DFT results

According to r²SCAN+rVV10, W(110) [Im3̄m] on top of Al₂O₃(0001) [R3̄c], fit 3 (remark: this method failed a lab check: work of separation) has a work of separation of 1.36 J/m².

According to r²SCAN+rVV10, Au(111) [Fm3̄m] on top of Y₂MoO₆(110) [C2/c] (remark: this method failed a lab check: work of separation) has a work of separation of 0.366 J/m².

At the r²SCAN+rVV10 level, YGe(010) [Cmcm] on top of CdCl₂(0001) [R3̄m] (remark: this method failed a lab check: work of separation) shows a work of separation of 0.890 J/m².

According to r²SCAN+rVV10, Sn(100) [I4₁/amd] on top of SrS(100) [Fm3̄m] (remark: this method failed a lab check: work of separation) has a work of separation of 0.503 J/m².